Calculations on the Σ21 (111) twist grain boundary in fcc Rh with DFT-r2SCAN yield a shortest rhodium-rhodium distance of 2.45 Å.